First-principles data

bare TiN(100), bis(ethylcyclopentadienyl)ruthenium adsorbed on a full inhibitor layer of methanesulfonic acid (bound by MeSO3H → CH3SO3* + ½ H2; 5.6 per nm²), less one molecule per cell,, 1.78 nm² cell | r²SCAN+rVV10 | shortest H–Ti distance between the molecule and the surface (H in the molecule, Ti in the surface): 2.71 Å | Δz of the precursor's Ru from the undisturbed layer's top heavy atom, positive above it: 3.6 Å | sum of the Bader net atomic charges over the adsorbed molecule: 0.02 e
bare (110) face of tungsten, reaction [C4H10O3Si]H* + Hf(NMe2)4 → [C4H10O3Si]Hf(NMe2)3* + HNMe2 (Hf(NMe2)4 = tetrakis(dimethylamido)hafnium) at a full inhibitor layer of butyltrihydroxysilane (bound by Si(nBu)(OH)3 → SiC4H11O3* + ½ H2; 5.4 per nm²), less one molecule per cell,, in-plane cell area 1.48 nm² | r²SCAN+rVV10 (remark: not checked against measurements; the reference layer relaxed to a lower form) | energy of the transition state with respect to the separated reactants: 0.60 eV | reaction barrier from the adsorbed state: 1.21 eV | energy change of reaction from isolated reactants to adsorbed products: -0.04 eV | ΔE, separated reactants → separated products: 0.07 eV
bare (0001) face of ruthenium, reaction Hf(MeCp)2Me2 → C14H19Hf* + H* (by C-H scission; Hf(MeCp)2Me2 = dimethylbis(methylcyclopentadienyl)hafnium), 1.57 nm² surface unit cell, gas-phase pressure of 10 Pa | transition-state theory on optB88-vdW//r²SCAN+rVV10 (remark: r2SCAN+rVV10 missed its lab check on sticking probabilities; a higher saddle may lie on the way; a lower path may exist; assumes that the H is carried off; the adsorbed molecule has a nearly broken bond; with estimated vibrations) | log10(r_net / s⁻¹) per site at 150 °C, competing reactions neglected: 4.1 | log10(r_net / s⁻¹) per site at 250 °C, competing reactions neglected: 4.1 | log10(r_net / s⁻¹) per site at 350 °C, competing reactions neglected: 4.0 | log10(r_net / s⁻¹) per site at 450 °C, competing reactions neglected: 4.0
bare Cu(111), inhibitor layer of isopropanol (bound by iPrOH → C3H7O* + ½ H2), 1.48 nm² cell | r²SCAN+rVV10 (remark: this method missed its lab check on layers' densities and losses) | reaction energy per added molecule from 0 to 0.7 per nm²: -0.74 eV
aminated m-HfO2(001) slab carrying bridge-bonded NH2 (3.8 nm⁻²) and bridge-bonded OH (3.8 nm⁻²), reaction MoO2Cl2 → MoO2Cl* + Cl*, in-plane cell area 1.06 nm² | r²SCAN+rVV10 (remark: this method missed its lab check on barriers; a lower path may exist; the slab has a lower form) | reaction barrier from the adsorbed state: 0.77 eV | energy of the transition state with respect to the separated reactants: -1.15 eV
amorphous WO3 with 4.1 OH per nm² (a model of tungsten's native oxide), carrying the product of Ru(PhEt)(Et-chd) → Ru(PhEt)* + Et-chd, reaction Ru(PhEt)* + H2 → Ru(H2)* + PhEt, 1.46 nm² surface unit cell, gas-phase pressure of 10 Pa | transition-state theory on optB88-vdW//r²SCAN+rVV10 (remark: not checked against measurements; a lower path may exist; a spin crossing wasn't calculated; its electronic state is in doubt; one patch of a glass that a learned potential made; the adsorbed product is no minimum; the precursor's own reaction is doubtful; the products lie above the transition state; the saddle covers only an earlier part of the step) | log10(r_net / s⁻¹) per site at 150 °C, competing reactions neglected: -17.8 | log10(r_net / s⁻¹) per site at 250 °C, competing reactions neglected: -12.9 | log10(r_net / s⁻¹) per site at 350 °C, competing reactions neglected: -9.5 | log10(r_net / s⁻¹) per site at 450 °C, competing reactions neglected: -7.1
Cl-capped silicon (100)-(2×1) surface, one Cl on each atom of the dimers, methoxo(methyl)bis(methylcyclopentadienyl)hafnium adsorbed, in-plane cell area 1.18 nm² | rev-vdW-DF2//r²SCAN+rVV10 (remark: not checked against measurements) | energy of molecular adsorption, with negative values meaning bound: -0.57 eV
model ruthenium native oxide, disordered RuO2 on Ru(0001), OH density 3.8 per nm², reaction O-H* + MoO2Br2 → O-MoOBr2(OH)*, 1.57 nm² surface unit cell, gas-phase pressure of 10 Pa | transition-state theory on rev-vdW-DF2//r²SCAN+rVV10 (remark: this method missed its lab check on sticking probabilities; a structure isn't fully relaxed; includes a change of the surface's moments; its electronic state is in doubt; one patch of a glass that a learned potential made; other bonds change too; the adsorbed molecule has a nearly broken bond; with estimated vibrations) | log10 of the rate constant from the adsorbed state in s⁻¹ at 250 °C: 6.1